When Pt substituting for Ru in RuB (P-6m2) (1 in 18) is calculated with DFT-r2SCAN, the unit-cell edge length a is 2.876 Å, the lattice parameter c is 2.833 Å, the mean dopant-site bond length (CN = 6) is 2.241 Å and the lattice volume change on a per-atom basis is 0.692 %.